First-principles data

Formula  Case  Method  Remark  Result
Ru(0001)-(2×2) with 0.25 ML of O in hcp sites  surface Ru atom (bonded to 9 Ru, and to Cl of the adsorbate; 1.2 Å below the adsorbate-free surface's top heavy atom) beside intact adsorbed AlMe2Cl, coverage 0.99 per nm²  PBEsol ΔSCF on r2SCAN+rVV10 geometries  its lab check passed, but had no case like this  E_B(Ru 3d5/2) (E_F = 0, calibrated to one experimental line) 279.73 eV; XPS chemical shift of Ru 3d5/2 from the substrate component -0.26 eV
bare (110) face of RuAl  surface Ru atom (bonded to 6 Al and 4 Ru, and to Cl of the adsorbate; 0.1 Å above the adsorbate-free surface's top heavy atom; one of 2 alike) beside reacted AlMeCl2 (split into CH3AlCl (on Ru) and Cl (on Al and Ru)), coverage 1.00 per nm²  PBEsol ΔSCF on r2SCAN+rVV10 geometries  its lab check passed, but had no case like this; its calibration, in a metal, may not carry over; other products may be lower  E_B(Ru 3d5/2) (E_F = 0, calibrated to one experimental line) 278.65 eV